DFT results

BN (space group F-43m), interstitial Si | r2SCAN with HSE06 band edges (remark: a lower state may be missing; the guest may have taken a host atom's site; the host's gap may be too narrow) | trap level Et − Ev (+1/0) 3.35 eV | trap depth Ec − Et (+1/0) 2.44 eV
alpha-aluminum(III) oxide, complex of C replacing O and Si replacing Al (C_O–Si_Al), ground-state structure at each charge state q | DFT (r2SCAN) (remark: not checked against measurements) | trap level Et − Ev (0/−1) 4.04 eV | dε(0/-1)/dP, referenced to the VBM 13 meV/GPa | pressure coefficient of the depth of the (0/-1) charge transition level below the conduction band edge 36 meV/GPa
monoclinic HfO2 (space group P21/c), Sc on Hf's site next to a vacancy of O, on the O site with 3 Hf neighbours at a mean 2.08 Å, net spin 0 μB at charge +1 and 1 μB at charge 0, in a metastable form at charge 0 | HISS (remark: this method missed its lab check) | trap level Et − Ev (+1/0) 4.72 eV | trap depth Ec − Et (+1/0) 1.85 eV
α-quartz silicon(IV) oxide (space group P3₂21), complex of Zr replacing Si and an O-site vacancy (Zr_Si–V_O), spin state with total moment 0 μB for defect charge +2 and 1 μB for defect charge +1, metastable form of the defect at charge +1 | HISS (remark: it has rearranged away from the named sites; one charge is never the lowest (negative U); an unsure charge correction; this method missed its lab check) | trap level Et − Ev (+2/+1) 5.24 eV | trap depth Ec − Et (+2/+1) 3.73 eV
elemental silicon-I, complex of C on a lattice site and Te on a lattice site (C_Si–Te_Si), net magnetization 1 μB (q = +1), 0 μB (q = 0) | DD-r2SCAN | trap level Et − Ev (+1/0) 0.53 eV | trap depth Ec − Et (+1/0) 0.62 eV